| Crystal | Symmetry | Case | Theory | Result |
|---|---|---|---|---|
| Co2Pt2Ni3 | Cm | - | HISS | density of states N(E) averaged over approximately E_F ± 0.2 eV 0.258 states/eV per atom; electron spin polarization in an energy window around E_F -13.49 %; max. atomic spin moment m_s 2.405 μB |
| Ag8Pb | I4/mmm | on the lattice of Ag8Ga | OFR2 | density of states N(E) averaged over approximately E_F ± 0.2 eV 0.231 states/eV per atom |
| BiAu₃ | I4/mmm, no. 139 | - | r2SCAN | density of states N(E) averaged over approximately E_F ± 0.2 eV 0.379 states/eV per atom; average band velocity magnitude at E_F 7.459 10⁵ m/s |
| BaMg2AgSi | I4mm | - | LDA | density of states N(E) averaged over approximately E_F ± 0.2 eV 0.428 states/eV per atom |